Computed values

Q: What does r2SCAN+rVV10 give for bcc Na (110) on top of hexagonal ZrB₂ (112̄0), lattice match 4?
A: The work of separation is 1.65 J/m², the shortest distance across is 2.68 Å and the contact potential is -1.23 eV.

Q: What does r2SCAN+rVV10 give for hexagonal Mg (0001) on top of fcc Pb (111), lattice match 2?
A: The work of separation is 1.11 J/m², the shortest distance across is 3.06 Å and the contact potential is 0.240 eV.

Q: What does r2SCAN+rVV10 give for cubic Ca (100) on top of tetragonal LaCuOS (001), lattice match 2 (remark: this method failed a lab check: work of separation)?
A: The work of separation is 2.55 J/m².

Q: What does r2SCAN+rVV10 give for Ti(0001) on Ti2N(110) (anti-rutile structure)?
A: The work of separation is 4.40 J/m², the work of adhesion (at most twice the metal's surface energy) is 4.40 J/m², the contact angle is 33.8 degrees and the spacing is 1.52 Å.

Q: What does r2SCAN+rVV10 give for hexagonal Ba₄Ta₂O₉ (101̄2) on top of tetragonal ScPO₄ (100)?
A: The work of separation is 0.643 J/m², the shortest distance across is 1.92 Å and the interface dipole is -1.02 eV.

Task: estimate the r2SCAN+rVV10 result for rhombohedral Ti₈C₅ (011̄2) on top of hexagonal C (0001).
Answer: work of separation 0.606 J/m², shortest distance across 2.47 Å and contact potential -0.665 eV

Task: estimate the r2SCAN+rVV10 result for perovskite GdScO₃ (100) on top of half-Heusler DyNiSb (110).
Answer: work of separation 1.29 J/m², shortest distance across 1.94 Å and interface dipole -1.00 eV

Task: estimate the r2SCAN+rVV10 result for orthorhombic Mg₂SiO₄ (101) on top of cubic GaAs (100).
Answer: work of separation 1.41 J/m², shortest distance across 1.85 Å and interface dipole -1.89 eV